DFT results

* Si–O bond cleavage in the borosilicate glass cluster model Si(OH)3–OB(OH)3⁻ by aqueous H2F3⁻, 1 M etchant, 3 more waters treated explicitly, associative channel: ωB97M-V/SMD//B3LYP-D4 (remark: this method missed its lab check; continuum solvation is poor at so high a charge) ΔE_el(separated reactants → product complex) -102.2 kJ mol⁻¹
* Ga–O cleavage reaction Ga(OH)2(H2O)–OSi(OH)3 + HF + H3O⁺ in water (gallium silicate cluster model), explicit solvation by 3 extra waters, 1 molar etchant in preassociated form, bond from metal to entering group formed first: ωB97M-V/SMD//B3LYP-D4 (remark: this method missed its lab check; includes the metal's uptake of water; the metal may hold too few waters; forms with a further bridge, which can be much lower, were left out) ΔE_el(separated reactants → product complex) -135.0 kJ mol⁻¹
* aqueous hydrolysis of the Si-O bond of Si(NH2)3-OSiH3 (SiON cluster model) assisted by NH3, 1 M etchant, 3 more waters treated explicitly, associative channel: ωB97M-V/SMD//B3LYP-D4 (remark: this method missed its lab check) ΔE_el(separated reactants → product complex) -89.2 kJ mol⁻¹
* acidic Ga–As hydrolysis (cluster: Ga(OH)2(H2O)-AsH2, model for: GaAs, etchant: aq. H3O⁺), hydrolysis in 1 M etchant with 2 extra explicit solvent waters: ωB97M-V/SMD//B3LYP-D4 (remark: this method missed its lab check; includes the metal's uptake of water; the metal may hold too few waters) ΔE_el(separated reactants → product complex) -64.1 kJ mol⁻¹